Ca2Ga3Si in Cm was studied in GGA-PBEsol, where its lowest optical-branch frequency at the BZ center (negative for an imaginary mode) equals 90.38 cm⁻¹, its λ equals 0.584 and its conduction-electron mean free path at 300 K equals 4.699 nm.
Within r²SCAN, Pb7Sn3 in C2/m (ε_biax = +2% in the (001) plane, all other strains zero) is found to have a lowest optical-branch frequency at the BZ center (negative for an imaginary mode) of 11.91 cm⁻¹.